Relaxed structures from a DFT study of cyclo[CH(CH3)CH2CH2CH2CH2] adsorbed on Rh(100)

They can include metastable forms and reference structures, such as a clean host or a free molecule. Learned potentials proposed many of the starting structures, and made any amorphous part.

A slab (C6H12Rh80), relaxed in rev-vdW-DF2 with the first 48 atoms held:
98
Lattice="10.7803 0 0 0 10.7803 0 0 0 25" pbc="T T F"
Rh 0 0 6
Rh 2.695 0 6
Rh 5.39 0 6
Rh 8.085 0 6
Rh 0 2.695 6
Rh 2.695 2.695 6
Rh 5.39 2.695 6
Rh 8.085 2.695 6
Rh 0 5.39 6
Rh 2.695 5.39 6
Rh 5.39 5.39 6
Rh 8.085 5.39 6
Rh 0 8.085 6
Rh 2.695 8.085 6
Rh 5.39 8.085 6
Rh 8.085 8.085 6
Rh 1.347 1.347 7.906
Rh 4.043 1.347 7.906
Rh 6.738 1.347 7.906
Rh 9.433 1.347 7.906
Rh 1.347 4.043 7.906
Rh 4.043 4.043 7.906
Rh 6.738 4.043 7.906
Rh 9.433 4.043 7.906
Rh 1.347 6.738 7.906
Rh 4.043 6.738 7.906
Rh 6.738 6.738 7.906
Rh 9.433 6.738 7.906
Rh 1.347 9.433 7.906
Rh 4.043 9.433 7.906
Rh 6.738 9.433 7.906
Rh 9.433 9.433 7.906
Rh 0 0 9.811
Rh 2.695 0 9.811
Rh 5.39 0 9.811
Rh 8.085 0 9.811
Rh 0 2.695 9.811
Rh 2.695 2.695 9.811
Rh 5.39 2.695 9.811
Rh 8.085 2.695 9.811
Rh 0 5.39 9.811
Rh 2.695 5.39 9.811
Rh 5.39 5.39 9.811
Rh 8.085 5.39 9.811
Rh 0 8.085 9.811
Rh 2.695 8.085 9.811
Rh 5.39 8.085 9.811
Rh 8.085 8.085 9.811
Rh 1.348 1.348 11.731
Rh 4.045 1.348 11.732
Rh 6.737 1.348 11.734
Rh 9.431 1.347 11.731
Rh 1.347 4.045 11.736
Rh 4.043 4.042 11.733
Rh 6.738 4.041 11.733
Rh 9.433 4.043 11.733
Rh 1.347 6.737 11.741
Rh 4.041 6.737 11.734
Rh 6.738 6.737 11.732
Rh 9.434 6.738 11.734
Rh 1.348 9.432 11.734
Rh 4.043 9.434 11.731
Rh 6.738 9.434 11.733
Rh 9.434 9.432 11.733
Rh 0.001 0.008 13.553
Rh 2.695 0.003 13.556
Rh 5.39 0 13.558
Rh 0 2.689 13.553
Rh 2.694 2.693 13.557
Rh 5.39 2.696 13.558
Rh 8.086 2.695 13.558
Rh 2.703 5.384 13.565
Rh 5.392 5.391 13.556
Rh 8.081 5.391 13.556
Rh 10.771 5.378 13.57
Rh 2.709 8.093 13.561
Rh 5.393 8.085 13.555
Rh 8.081 8.084 13.555
Rh 10.77 8.094 13.571
Rh 8.086 10.779 13.558
H 0.171 8.063 15.576
H 0.028 5.463 15.768
H 2.386 5.605 15.92
H 2.527 7.987 15.925
C 0.46 8.07 16.681
H 0.799 10.215 16.657
C 0.375 5.676 16.817
C 1.87 6.05 16.802
C 1.918 7.596 16.773
H 9.369 6.961 17.05
H 9.914 9.748 17.075
C 0.191 9.471 17.198
C 10.438 6.931 17.314
H 0.151 4.765 17.39
H 2.391 5.65 17.685
H 2.383 8 17.688
H 0.444 9.539 18.269
H 10.515 7.005 18.415

A slab (C6H12Rh80), relaxed in rev-vdW-DF2 with the first 48 atoms held:
98
Lattice="10.7803 0 0 0 10.7803 0 0 0 25" pbc="T T F"
Rh 0 0 6
Rh 2.695 0 6
Rh 5.39 0 6
Rh 8.085 0 6
Rh 0 2.695 6
Rh 2.695 2.695 6
Rh 5.39 2.695 6
Rh 8.085 2.695 6
Rh 0 5.39 6
Rh 2.695 5.39 6
Rh 5.39 5.39 6
Rh 8.085 5.39 6
Rh 0 8.085 6
Rh 2.695 8.085 6
Rh 5.39 8.085 6
Rh 8.085 8.085 6
Rh 1.347 1.347 7.906
Rh 4.043 1.347 7.906
Rh 6.738 1.347 7.906
Rh 9.433 1.347 7.906
Rh 1.347 4.043 7.906
Rh 4.043 4.043 7.906
Rh 6.738 4.043 7.906
Rh 9.433 4.043 7.906
Rh 1.347 6.738 7.906
Rh 4.043 6.738 7.906
Rh 6.738 6.738 7.906
Rh 9.433 6.738 7.906
Rh 1.347 9.433 7.906
Rh 4.043 9.433 7.906
Rh 6.738 9.433 7.906
Rh 9.433 9.433 7.906
Rh 0 0 9.811
Rh 2.695 0 9.811
Rh 5.39 0 9.811
Rh 8.085 0 9.811
Rh 0 2.695 9.811
Rh 2.695 2.695 9.811
Rh 5.39 2.695 9.811
Rh 8.085 2.695 9.811
Rh 0 5.39 9.811
Rh 2.695 5.39 9.811
Rh 5.39 5.39 9.811
Rh 8.085 5.39 9.811
Rh 0 8.085 9.811
Rh 2.695 8.085 9.811
Rh 5.39 8.085 9.811
Rh 8.085 8.085 9.811
Rh 1.347 1.346 11.733
Rh 4.042 1.347 11.733
Rh 9.433 1.349 11.733
Rh 6.738 1.35 11.736
Rh 1.347 4.042 11.732
Rh 4.044 4.042 11.733
Rh 6.738 4.042 11.742
Rh 9.431 4.043 11.734
Rh 1.347 6.739 11.733
Rh 4.042 6.739 11.731
Rh 6.737 6.737 11.734
Rh 9.432 6.737 11.733
Rh 1.348 9.433 11.734
Rh 4.04 9.434 11.732
Rh 6.737 9.433 11.731
Rh 9.435 9.433 11.731
Rh 2.695 0 13.558
Rh 10.779 0 13.558
Rh 0.004 2.696 13.556
Rh 2.693 2.696 13.556
Rh 5.381 2.689 13.565
Rh 8.094 2.683 13.57
Rh 0.004 5.389 13.555
Rh 2.692 5.39 13.554
Rh 5.376 5.398 13.56
Rh 8.096 5.398 13.572
Rh 2.695 8.085 13.558
Rh 5.391 8.088 13.555
Rh 8.084 8.093 13.553
Rh 10.779 8.084 13.558
Rh 5.391 10.778 13.557
Rh 8.085 10.775 13.553
H 7.908 5.375 15.579
H 8.021 2.775 15.778
H 5.665 2.944 15.911
H 5.548 5.327 15.914
H 7.297 7.537 16.649
C 7.612 5.388 16.682
C 7.67 2.993 16.824
C 6.179 3.384 16.797
C 6.149 4.93 16.766
H 9.468 4.26 17.069
H 8.954 7.053 17.08
C 7.892 6.787 17.197
C 8.397 4.242 17.324
H 7.879 2.082 17.401
H 5.646 2.991 17.677
H 5.682 5.341 17.677
H 7.633 6.862 18.266
H 8.312 4.319 18.424

A slab (C6H12Rh80), relaxed in rev-vdW-DF2 with the first 48 atoms held:
98
Lattice="10.7803 0 0 0 10.7803 0 0 0 25" pbc="T T F"
Rh 0 0 6
Rh 2.695 0 6
Rh 5.39 0 6
Rh 8.085 0 6
Rh 0 2.695 6
Rh 2.695 2.695 6
Rh 5.39 2.695 6
Rh 8.085 2.695 6
Rh 0 5.39 6
Rh 2.695 5.39 6
Rh 5.39 5.39 6
Rh 8.085 5.39 6
Rh 0 8.085 6
Rh 2.695 8.085 6
Rh 5.39 8.085 6
Rh 8.085 8.085 6
Rh 1.347 1.347 7.906
Rh 4.043 1.347 7.906
Rh 6.738 1.347 7.906
Rh 9.433 1.347 7.906
Rh 1.347 4.043 7.906
Rh 4.043 4.043 7.906
Rh 6.738 4.043 7.906
Rh 9.433 4.043 7.906
Rh 1.347 6.738 7.906
Rh 4.043 6.738 7.906
Rh 6.738 6.738 7.906
Rh 9.433 6.738 7.906
Rh 1.347 9.433 7.906
Rh 4.043 9.433 7.906
Rh 6.738 9.433 7.906
Rh 9.433 9.433 7.906
Rh 0 0 9.811
Rh 2.695 0 9.811
Rh 5.39 0 9.811
Rh 8.085 0 9.811
Rh 0 2.695 9.811
Rh 2.695 2.695 9.811
Rh 5.39 2.695 9.811
Rh 8.085 2.695 9.811
Rh 0 5.39 9.811
Rh 2.695 5.39 9.811
Rh 5.39 5.39 9.811
Rh 8.085 5.39 9.811
Rh 0 8.085 9.811
Rh 2.695 8.085 9.811
Rh 5.39 8.085 9.811
Rh 8.085 8.085 9.811
Rh 1.347 1.346 11.732
Rh 4.042 1.349 11.734
Rh 6.737 1.349 11.733
Rh 9.432 1.346 11.733
Rh 1.35 4.043 11.734
Rh 4.043 4.043 11.741
Rh 6.737 4.043 11.733
Rh 9.433 4.043 11.732
Rh 1.348 6.738 11.733
Rh 4.043 6.736 11.736
Rh 6.738 6.737 11.733
Rh 9.433 6.739 11.733
Rh 1.346 9.432 11.733
Rh 4.042 9.433 11.731
Rh 6.74 9.433 11.731
Rh 9.434 9.433 11.734
Rh 0 0 13.558
Rh 8.084 0.001 13.558
Rh 2.684 2.688 13.56
Rh 5.399 2.686 13.57
Rh 8.09 2.696 13.554
Rh 10.779 2.695 13.555
Rh 2.687 5.395 13.566
Rh 5.4 5.403 13.569
Rh 8.09 5.389 13.555
Rh 10.779 5.39 13.556
Rh 0.001 8.085 13.558
Rh 2.696 8.088 13.557
Rh 5.39 8.092 13.553
Rh 8.084 8.085 13.558
Rh 2.696 10.778 13.556
Rh 5.39 10.773 13.553
H 5.29 2.773 15.572
H 5.386 5.383 15.738
H 3.042 5.165 15.936
H 2.944 2.782 16.01
H 4.763 0.614 16.693
C 5.04 2.769 16.686
C 3.574 3.206 16.823
C 3.583 4.754 16.819
C 5.068 5.166 16.797
H 6.893 3.929 16.984
H 6.426 1.134 17.052
C 5.365 1.381 17.207
C 5.833 3.933 17.282
H 5.284 6.086 17.358
H 3.068 5.16 17.702
H 3.159 2.813 17.767
H 5.148 1.316 18.286
H 5.793 3.869 18.386

A slab (C6H12Rh80), relaxed in rev-vdW-DF2 with the first 48 atoms held:
98
Lattice="10.7803 0 0 0 10.7803 0 0 0 25" pbc="T T F"
Rh 0 0 6
Rh 2.695 0 6
Rh 5.39 0 6
Rh 8.085 0 6
Rh 0 2.695 6
Rh 2.695 2.695 6
Rh 5.39 2.695 6
Rh 8.085 2.695 6
Rh 0 5.39 6
Rh 2.695 5.39 6
Rh 5.39 5.39 6
Rh 8.085 5.39 6
Rh 0 8.085 6
Rh 2.695 8.085 6
Rh 5.39 8.085 6
Rh 8.085 8.085 6
Rh 1.347 1.347 7.906
Rh 4.043 1.347 7.906
Rh 6.738 1.347 7.906
Rh 9.433 1.347 7.906
Rh 1.347 4.043 7.906
Rh 4.043 4.043 7.906
Rh 6.738 4.043 7.906
Rh 9.433 4.043 7.906
Rh 1.347 6.738 7.906
Rh 4.043 6.738 7.906
Rh 6.738 6.738 7.906
Rh 9.433 6.738 7.906
Rh 1.347 9.433 7.906
Rh 4.043 9.433 7.906
Rh 6.738 9.433 7.906
Rh 9.433 9.433 7.906
Rh 0 0 9.811
Rh 2.695 0 9.811
Rh 5.39 0 9.811
Rh 8.085 0 9.811
Rh 0 2.695 9.811
Rh 2.695 2.695 9.811
Rh 5.39 2.695 9.811
Rh 8.085 2.695 9.811
Rh 0 5.39 9.811
Rh 2.695 5.39 9.811
Rh 5.39 5.39 9.811
Rh 8.085 5.39 9.811
Rh 0 8.085 9.811
Rh 2.695 8.085 9.811
Rh 5.39 8.085 9.811
Rh 8.085 8.085 9.811
Rh 1.347 1.348 11.732
Rh 4.044 1.348 11.734
Rh 6.738 1.348 11.742
Rh 9.432 1.348 11.734
Rh 1.347 4.044 11.733
Rh 4.042 4.043 11.733
Rh 6.737 4.04 11.736
Rh 9.433 4.042 11.733
Rh 1.348 6.737 11.734
Rh 4.04 6.737 11.733
Rh 6.737 6.737 11.731
Rh 9.435 6.738 11.731
Rh 1.347 9.431 11.733
Rh 4.042 9.431 11.731
Rh 6.737 9.434 11.734
Rh 9.432 9.434 11.733
Rh 0.005 0.001 13.555
Rh 2.692 0 13.555
Rh 0.004 2.694 13.556
Rh 2.693 2.695 13.556
Rh 5.381 2.701 13.565
Rh 8.095 2.708 13.57
Rh -0.001 5.39 13.558
Rh 2.695 5.39 13.558
Rh 5.391 5.393 13.557
Rh 8.085 5.396 13.553
Rh 2.695 8.086 13.558
Rh 5.391 8.083 13.556
Rh 8.084 8.078 13.553
Rh 10.779 8.086 13.558
Rh 5.377 10.772 13.56
Rh 8.095 10.772 13.571
H 7.944 0.061 15.579
H 8.021 2.666 15.759
H 5.587 0.071 15.944
H 5.671 2.455 15.911
C 7.662 0.051 16.685
H 7.382 8.677 16.676
C 6.192 0.486 16.784
C 6.198 2.033 16.799
C 7.683 2.448 16.81
H 9.504 1.212 17.041
H 9.037 9.193 17.08
C 7.972 9.441 17.208
C 8.436 1.214 17.309
H 7.883 3.366 17.38
H 5.745 0.078 17.706
H 5.665 2.427 17.677
H 7.727 9.373 18.281
H 8.365 1.143 18.411
